Compound	Space group	Case	Method	Remark	Result
alpha-Al2O3	R-3c, #167	C interstitial, M_tot = 0 μ_B at q = +4, M_tot = 1 μ_B at q = +3, metastable state at q = +3	hybrid DFT (HSE06)	the same atoms are lower as another defect; an unsure charge correction; such barriers missed their lab check, and real ones can be far lower	classical hole capture barrier at charge +3 from the configuration coordinate diagram 2.39 eV
molecular O2 trapped interstitially in an amorphous In/Ga/Zn oxide, In:Ga:Zn = 3:1:2	-	charge 0, as a triplet O2 molecule, with O bonded to Zn at 2.45 Å, and O bonded to no metal	DFT (r2SCAN)	a learned potential made the glass	internuclear separation of the bonded O–O pair 1.213 Å; maximum harmonic wavenumber ν̃_max of the defect atoms, host held fixed 1516 cm^-1; average partial charge of that oxygen from Bader analysis -0.08 e
gaseous SO2F2	-	name: sulfuryl fluoride	ωB97X-D3(BJ)	-	Hirshfeld charge of the sulfur atom 0.61 e; Hirshfeld net atomic charge on each oxygen -0.26 e; Hirshfeld net atomic charge on each fluorine -0.05 e
the gas-phase reaction Si(CH3)3(N(C(CH3)(NCH3))(CH3)) → Si(CH3)3(NC(CH3)(NCH3)) + CH3	-	-	r²SCAN-D4//PBE0-D3(BJ)	not checked against measurements; a species has a lower, rearranged form	molar reaction enthalpy at 298 K 296.7 kJ mol⁻¹
amorphous InGaZnO_x (In/Ga/Zn molar ratio 3/2/1)	-	In atom (with a share of the trapped electrons; neighbours O at 2.13, 2.23, 2.26 and 2.34 Å; nearest metal In at 2.85 Å; 2.78 Å from the defect) at interstitial H (charge -1; as a hydroxyl; nearest metals Zn at 2.6 Å, Ga at 2.6 Å, In at 2.8 Å, Ga at 2.9 Å and Zn at 3.3 Å)	DFT (r2SCAN)	a learned potential made the glass; metals trap two of the electrons, and in HSE06 such forms are almost never as stable as charge +1; includes a lasting rearrangement of the glass	excess s-electron population in the atomic sphere over that of the same atom in the absence of the defect 0.11
Ru (0001), bare	-	butyl(dimethylamino)dimethylsilane adsorbed, 1.01 nm² supercell, gas pressure 10 Pa	transition-state theory on r²SCAN+rVV10	crowded by its periodic images	log10(equilibrium coverage) of the molecularly adsorbed species at 250 °C, as a fraction of sites and with reactions neglected 0.0
vacancy-compensated Mg-doped Pca2₁ Hf0.5Zr0.5O2, Mg on 3.12% of cation sites and vacancies on 1.56% of O sites	-	zero external stress, random alloy modelled by one Zr16Hf15MgO63 SQS	DFT-PBEsol	-	one third of the trace of the static dielectric tensor at fixed strain 24.2; static dielectric constant for E ∥ a (long axis), clamped cell 21.0; constant-strain static dielectric constant, b-axis component 26.1; clamped static relative permittivity along the polar axis c 25.4
the aqueous cleavage of the In-Sb bond of InCl2(H2O)-SbH2 (a cluster model of InSb) by H3PO4	-	3 further explicit waters, etchant at 1 mol/L, a path on which the metal first binds the new group	ωB97M-V/C-PCM//B3LYP-D4	this method missed its lab check; includes the metal's uptake of water; the metal may hold too few waters	ΔG(separated reactants → reactant complex) at 25 °C 7.8 kJ mol⁻¹; free energy of the In–O bond-forming transition state TS1 relative to the isolated reactants at 25 °C 12.2 kJ mol⁻¹; free-energy difference at 25 °C (first intermediate, with the bond intact and a non-water entering group attached to the metal, minus separated reactants) -12.7 kJ mol⁻¹; free energy of the second transition state (2 hydrogen transfers) with respect to the isolated reactants at 25 °C 103.6 kJ mol⁻¹; ΔG of the second intermediate vs. separated reactants (bond intact, new ligand other than H2O on the metal, 25 °C) 26.1 kJ mol⁻¹; G_rel of the 3rd TS (In-Sb bond-breaking step, T = 25 °C, zero at isolated reactants) 41.1 kJ mol⁻¹
low-density amorphous InGaZnO4 (4.75 g/cm³)	-	O atom (bonded to 1 In and 2 Ga; 2.74 Å from the defect) at interstitial H (charge -1; as a hydroxyl; nearest metals Zn at 2.5 Å, In at 2.6 Å, Zn at 2.6 Å, In at 3.0 Å and Zn at 3.0 Å)	DFT (r2SCAN)	such values missed their lab check; a learned potential made the glass; it may ionize in a larger cell; metals trap two of the electrons, and in HSE06 such forms are almost never as stable as charge +1	¹⁷O NMR quadrupolar coupling parameter C_Q 4.80 MHz; asymmetry ηQ of the quadrupole coupling tensor 0.61
amorphous InGaZnO_x (In/Ga/Zn molar ratio 4/2/3)	-	O atom (of a hydroxyl; neighbours Zn at 2.02 Å (which has 5 O), Zn at 2.03 Å (4 O), In at 2.45 Å (6 O); H at 0.973 Å; 0.97 Å from the defect) at interstitial H (charge +1; as a hydroxyl; nearest metals Zn at 2.4 Å, In at 2.5 Å, Zn at 2.5 Å, In at 2.6 Å and In at 2.6 Å)	r²SCAN with half a core hole	such values missed their lab check; a learned potential made the glass	O K-edge absorption onset shift relative to the same atom without the defect 2.49 eV; E_centroid(with defect) − E_centroid(without defect) for the same atom's O K-edge absorption 1.68 eV
gas-phase reaction [GaMe2(OtBu)]2 → 2 GaMe2(OtBu)	-	-	a collision-limit estimate on ωB97M-V//PBE0-D3(BJ)	not checked against measurements	log10 of the upper limit to the high-pressure-limit rate constant (s⁻¹) at 200 °C -0.9; log10 of the upper limit to the high-pressure-limit rate constant (s⁻¹) at 300 °C 2.9; log10 of the upper limit to the high-pressure-limit rate constant (s⁻¹) at 400 °C 5.5
MoCl5(ads) → MoCl4(ads) + Cl(ads) on Mo(110) at a H precoverage of 10.7 nm⁻²	-	1.12 nm² surface supercell	rev-vdW-DF2	the saddle has no imaginary mode on a rigid slab; the layer rearranges into a higher form than its reference, and a lower one may exist	Mo-Cl bond length in the transition state (breaking bond) 3.17 Å; net adsorbate charge at the transition state from Bader analysis -1.67 e; zero-point energy correction to the forward activation energy 0.00 eV
polar o-phase (Pca21) Hf0.5Zr0.5O2 (100) film with 6 layers of metal ions and vacuum on both sides	-	peroxide-forming O adatoms at a coverage of 2 per 26 Å² on each side, polar axis along [001], Hf and Zr on alternating planes	r²SCAN+rVV10	not checked against measurements	⟨M–O⟩ bond length of 3-coordinated O at the positive polar (P⁺) termination 2.09 Å; average q_Bader of O bound to 3 cations (P+ face) -1.31 e; ⟨M–O⟩ bond length of 4-coordinated O at the positive polar (P⁺) termination 2.23 Å; average q_Bader of O bound to 4 cations (P+ face) -1.35 e; mean bond length of peroxide O bound to 1 cation (at the polarization's positive face) 2.01 Å; mean Bader charge of peroxide O bound to 1 cation (at the polarization's positive face) -0.48 e
organosilicate glass (SiCOH) with one methyl group to three Si (modelled as Si30C10O55H30)	-	reaction Si-O + NH3 → Si-NH2 + H-O of one molecule with one Si-O bond, lowest found in a search over such bonds	r²SCAN on r²SCAN+rVV10 geometries	the same calculation in r2SCAN+rVV10 missed its lab check on reaction energies; the glass is a bond-switching model	product-state energy with the free molecule plus empty glass as the zero of energy (negative = more stable) -0.05 eV
charge-compensated Al/Y co-doped polar orthorhombic ZrO2 (Pca2_1) with Al on 3.12% and Y on 3.12% of cation sites and vacancies on 1.56% of O sites	-	zero external stress, random alloy modelled by one Zr30AlYO63 SQS	r²SCAN+rVV10	not checked against measurements	one third of the trace of the optical dielectric tensor 4.93
the second transition state in the aqueous cleavage of the Si-O bond of SiF3-OSiH3 (a cluster model of SiO2) by water (helped by HF)	-	3 further explicit waters, etchant at 1 mol/L, associative path; at this point: 2 H transfers	B3LYP-D4/C-PCM	-	distance between the central Si and the leaving O 1.664 Å; abs(ν_imag) 390 cm^-1
near-interface oxygen vacancy in a-SiO2/a-InGaZnO4, structural model 2	-	a-SiO2 side, 4.4 Å from interface 1, site with 2 Si nearest neighbors	hybrid DFT (HSE06)	one site in one model; a metastable level; a nearby site is lower; a lower state of another sort isn't counted; not converged with the cell's size; this method missed its lab check; includes rebonding	total mass-weighted displacement, +2/+1 10.2 amu^½ Å
trigonal Cu2Al3	P-3m1, #164	Cu vacancy	PBEsol + transition-state theory with r²SCAN vibrations	the same calculation in r2SCAN missed its lab check on diffusion in compounds; a lower path may exist	log10 D_defect (cm²/s) at 300 °C, in-plane (⊥ c) -14.2
reaction Ru(CH3NC(CH3)NCH2)(Me-amd)* → Ru(Me-amd)* + CH3NC(CH3)NCH2* on Al-terminated RuAl(100)	-	Me-amd: N,N'-dimethylacetamidinate	r²SCAN+rVV10//rev-vdW-DF2	the same calculation in rev-vdW-DF2 missed its lab check; the barrier may be far too high, as the path may not begin at the reactant's lowest pose	forward activation barrier from the adsorbed reactant 1.57 eV
rhombohedral YOF	R-3m, #166	Gd-on-Y substitution, each chemical potential set to the energy per atom of the pure element	r²SCAN with HSE06 band edges	the guest's 4f shell is frozen; not checked against measurements	energy of defect formation with the Fermi level at the gap centre 0.23 eV; equilibrium charge state for a mid-gap Fermi level 0.00 e
silicon (100)-(2×1) with a single bromine on each dimer atom	-	etch step (*Si)2(*SiBr)SiBr + H(g) → Si-H-Si, with the radical bridging the two atoms whose bond has parted (H• breaking the Si-Si back bond), surface unit cell of 1.18 nm²	r²SCAN+rVV10	the saddle covers only a later part of the step	Si-H separation at the saddle point (bond formed in the reaction) 1.52 Å; Si-Si interatomic distance at the saddle point, a bond the reaction breaks 2.71 Å; lower bound on the magnitude of the transition-state imaginary frequency 156 cm^-1
gas-phase reaction CoCp(CO) + SiH(OSiH3)3 → CoH(Si(OSiH3)3)Cp(CO)	-	second reactant: a molecular model of a hydride; surface modeled: silica	PW6B95-D3(BJ)//ωB97X-D3(BJ)	not checked against measurements; the bond is only partly broken in the product	ΔH of reaction at 298 K -72.5 kJ mol⁻¹
gas-phase reaction [Sc(NHMe)3]2 → 2 Sc(NHMe)3	-	-	ωB97M(2)//PBE0-D3(BJ)	not checked against measurements	ΔH_diss at 298 K 258.3 kJ mol⁻¹
second transition state in the aqueous cleavage of the Si-N bond of Si(NH2)F2-NHSiH3 (a cluster model of silicon nitride) by acid hydrolysis with H3O⁺	-	3 further explicit waters, etchant at 1 mol/L, associative path; at this point: H transfer	B3LYP-D4/C-PCM	-	distance between the central Si and the leaving N 1.710 Å; abs(ν_imag) 479 cm^-1